Computed values

At the PBEsol ΔSCF on r²SCAN+rVV10 geometries level, an In atom (in C2H6In; bonded to 2 C, and to O of the surface) of reacted InMe3 (split into C2H6In (on O) and CH3 (on Si)) on dehydrated a-SiO2 surface carrying free OH groups (1.4 per nm²) alongside strained, exposed Si atoms (θ = 0.69 nm⁻²) (remark: its lab check passed, but had no case like this; one small patch, and a learned potential made the glass; the surface is metastable, as it has a lower form; its calibration, in a metal, may not carry over; other products may be lower) shows an E_B(In 3d5/2) (adsorbate-free surface E_vac = 0, calibrated to one experimental line) of 451.00 eV.
According to PBEsol ΔSCF on r²SCAN+rVV10 geometries, a surface In atom (bonded to 5 O, and to S of the adsorbate; 1.4 Å below the adsorbate-free surface's top heavy atom; one of 2 alike) beside the adsorbed product of the step OH* + EtSH → SEt* + H2O on hydroxylated bixbyite In2O3(111) surface with 3.4 bridging OH groups per nm² (θ = 0.56 nm⁻²) (remark: its lab check passed, but had no case like this; its calibration, in a metal, may not carry over; the product may have lower forms) has an E_B(In 3d5/2) (adsorbate-free surface E_vac = 0, calibrated to one experimental line) of 448.32 eV.